orthorhombic PtY in Cmcm | r²SCAN | EFG V$_{zz}$ (Pt) -14.6 ×10²¹ V/m² | quadrupole asymmetry parameter for platinum 0.99